ZrSi5Ge6 (#5) was studied in GGA-PBEsol, where its average Zr-site bond length (4 nearest neighbors) equals 2.627 angstrom.